Computed values

| Formula | Case | Method | Remark | Binding energy of H relative to an interstitial H 5.1 Å into the GaN, E_F at the VBM of GaN (positive = bound) [eV] | Binding energy (bound if positive) versus interstitial H at a depth of 5.1 Å in GaN, Fermi energy at mid-gap of GaN [eV] | E_b (positive = bound) vs. H_i at 5.1 Å depth in GaN, E_F = E_CBM of GaN [eV] |
|---|---|---|---|---|---|---|
| Zn on Ga's site with added H near the interface of Al2O3 on GaN(0001) | 3.4 Å into the GaN from its (0001) gallium-face interface with Al2O3 (interface 1) | HSE06 | one site in one model; not checked against measurements | 0.84 | 1.18 | 0.49 |